{"compound": "bare monoclinic HfO2(-111)", "system": "band of the Hf-F stretch of F bonded to Hf and Mo (mixed with the symmetric Mo-F stretch of F bonded to Hf and Mo; the highest in wavenumber of 3 such; one mode per cell) at the reacting site after the step MoF6 → MoF5* + F*, 1.3 nm² cell", "method": "rev-vdW-DF2", "remark": "other bonds also changed, which the equation doesn't show; the product may have lower forms", "d_avg of the bonds involved in the stretching mode [angstrom]": 2.129}
{"compound": "(101) face of α-cristobalite SiO2 bearing 2.4 –OSi(CH3)3 and 2.4 –OH groups per square nanometer", "system": "band of the O-H stretch of OH bonded to Si (one mode per cell) at the reacting site before the step O-H* + SiMe3(NMe2) → O-SiMe3* + HNMe2, slab model with a cell area of 1.6 nm²", "method": "r²SCAN+rVV10", "remark": "one of several forms of this termination", "d_avg of the bonds involved in the stretching mode [angstrom]": 0.963, "longitudinal interatomic force constant (Cartesian IFC) of the bond [eV/Å²]": 49.6}
{"compound": "β-Si3N4(0001) with NH2 and NH coverages of 6.0 and 6.0 nm⁻²", "system": "band of the antisymmetric N-H stretch of NH2 bonded to Si (one mode per cell) at the reacting site after the step N-H* + HfBr4 → N-HfBr3* + HBr, slab model with a cell area of 1.5 nm²", "method": "rev-vdW-DF2", "remark": "the product may have lower forms", "d_avg of the bonds involved in the stretching mode [angstrom]": 1.021}
{"compound": "amorphous InGaZnO4 surface carrying 6.9 × 10¹⁴ OH/cm²", "system": "band of the C-C stretch of CH3 bonded to C (mixed with the skeletal bend at SiH2 bonded to N and O; bend of OH bonded to Ga and In; the 3rd highest in wavenumber of 3 such; one mode per cell) at the reacting site before the step O-H* + O-SiH2(NHtBu)* → (O)2SiH2* + tBuNH2 (earlier: SiH2(NHtBu)2 binds at O-H and loses NHtBu as tBuNH2), slab model with a cell area of 1.2 nm²", "method": "rev-vdW-DF2", "remark": "one small patch, and a learned potential made the glass", "d_avg of the bonds involved in the stretching mode [angstrom]": 1.535}